{"formula": "high-temperature clinoenstatite (magnesium metasilicate)", "case": "(001) face, 4.9 Å thick film", "xc": "HSE06@PBE", "calculated band gap Eg [eV]": 5.11, "measured": "bulk MgSiO3 (enstatite, Pbca): band gap = 8.8 eV (300 K, normal-incidence specular reflectance)"}
{"formula": "beta-Si3N4", "sg": "P63/m", "xc": "HSE06", "calculated band gap Eg [eV]": 5.67, "measured": "Si3N4 (amorphous): band gap = 4.8 eV (photoelectron spectroscopy)"}
{"formula": "In3P2Sb", "sg": "P3m1", "case": "(11-20) face, 6.6 Å thick film", "xc": "LDA", "calculated band gap Eg [eV]": 0.53}
{"formula": "HfPtS4", "sg": "P2/m", "case": "nanosheet, 1L nanosheet", "xc": "rev-vdW-DF2", "remark": "doubtful: the cell's symmetry or starting geometry may have kept it from a lower structure", "calculated band gap Eg [eV]": 0.81}
{"formula": "Rh2Sn", "sg": "Pnma", "case": "(010) face, 6.3 Å thick film", "xc": "PBEsol", "calculated band gap Eg [eV]": 0.00}
{"formula": "Zr2NiPtGe2", "sg": "P-4m2", "xc": "LDA", "calculated band gap Eg [eV]": 0.49}
{"formula": "In2AlSb3", "sg": "I-4m2", "case": "(100) face, 4.5 Å thick film", "xc": "r2SCAN", "calculated band gap Eg [eV]": 1.34}
{"formula": "Na4SnS4 (sodium tetrathiostannate)", "sg": "P-421c", "case": "(001) face, 10.5 Å thick film", "xc": "WC", "calculated band gap Eg [eV]": 2.08, "measured": "bulk Na4SnS4 (tetragonal, second modification): band gap = 3.25 eV"}
{"formula": "Ga2AlP2As", "sg": "P3m1", "case": "(11-20) face, 5.9 Å thick film", "xc": "PBE", "calculated band gap Eg [eV]": 0.47}
{"formula": "HfZrS4", "sg": "P2/m", "xc": "PBE+D3(BJ)", "calculated band gap Eg [eV]": 0.72}
{"formula": "PtPdGeSi", "sg": "P21/m", "xc": "RPBE", "calculated band gap Eg [eV]": 0.00}
{"formula": "Sn2SSe", "sg": "Amm2", "case": "sheet, 1 layer", "xc": "rev-vdW-DF2", "remark": "doubtful", "calculated band gap Eg [eV]": 1.04}
{"formula": "LiAgF2", "sg": "Pmn21", "xc": "HSE06@PBE", "calculated band gap Eg [eV]": 2.93}
{"formula": "Zn7CdS2Se2Te4", "sg": "Pm", "xc": "HSE03", "calculated band gap Eg [eV]": 1.19}
{"formula": "SnCSi6", "sg": "R3m", "case": "(11-20) face, 11.2 Å thick film", "xc": "LDA", "calculated band gap Eg [eV]": 0.00}
{"formula": "InAlGa2O6", "sg": "R3", "xc": "PBE0@PBE", "calculated band gap Eg [eV]": 4.70}
{"formula": "CdHgSeTe", "sg": "R3m", "case": "(11-20) face, 4.5 Å thick film", "xc": "PBE+D3", "calculated band gap Eg [eV]": 1.65}
{"formula": "zinc-blende cadmium telluride", "sg": "F-43m", "case": "(110) face, 7.0 Å thick film", "xc": "HSE06@PBE", "calculated band gap Eg [eV]": 2.11, "measured": "bulk CdTe (F-43m): band gap = 1.4 eV (298 K, direct)"}
{"formula": "zinc-blende boron antimonide", "xc": "HSE06", "calculated band gap Eg [eV]": 1.28}
{"formula": "In2Te2S", "sg": "Cm", "xc": "LDA", "calculated band gap Eg [eV]": 0.00}
{"formula": "Y2Sc3N5", "sg": "I4/mmm", "xc": "r2SCAN", "calculated band gap Eg [eV]": 0.38}
{"formula": "In2Ga3P5", "sg": "R3m", "xc": "LDA", "calculated band gap Eg [eV]": 0.76, "measured": "Ga0.6In0.4P (alloy, F-43m): optical gap = 1.85 eV (approximate, 3.5-4 nm film made by ion implantation on GaP(111), optical absorption)"}
{"formula": "GaAlNP", "sg": "P3m1", "case": "(11-20) face, 3.5 Å thick film", "xc": "PBEsol", "calculated band gap Eg [eV]": 2.37}
{"formula": "Bi3SbTe6", "sg": "Cm", "xc": "r²SCAN+D4", "calculated band gap Eg [eV]": 0.58}
{"formula": "PbSnO2", "sg": "P4mm", "case": "nanosheet, 3 monolayers", "xc": "HSE06@PBE", "calculated band gap Eg [eV]": 0.93}
{"formula": "Pb3SSe2", "sg": "Immm", "case": "(010) surface, 12.1 Å film", "xc": "r2SCAN", "calculated band gap Eg [eV]": 1.48}
{"formula": "Au5Ag", "case": "(110)-cut slab, ~8 Å thick ({210} of the parent cubic lattice)", "xc": "PBEsol", "calculated band gap Eg [eV]": 0.00}
{"formula": "monoclinic AlNbO4", "sg": "C2/m", "case": "(001) surface, 12.3 Å film", "xc": "PBEsol", "calculated band gap Eg [eV]": 3.32}
{"formula": "IrAl", "case": "(110)-cut slab, ca. 11 Å thick, outermost aluminum exchanged for zirconium", "xc": "r2SCAN", "calculated band gap Eg [eV]": 0.00}
{"formula": "Ga2AlP3", "sg": "P3m1", "case": "(11-20) face, 9.7 Å thick film", "xc": "PBE", "calculated band gap Eg [eV]": 1.04}
{"formula": "NbN (niobium nitride)", "case": "(11-20)-cut slab, ca. 9 Å thick, outermost niobium exchanged for indium", "xc": "LDA", "calculated band gap Eg [eV]": 0.00}
{"formula": "β-MgPd3", "case": "(111) face, 4.5 Å thick film", "xc": "PBEsol", "calculated band gap Eg [eV]": 0.00}